compound & space group & theory & magnetic moment [μB/atom] \\
\hline
VTe$_{2}$ & C2/m, #12 & r2SCAN+rVV10 & 0.47 \\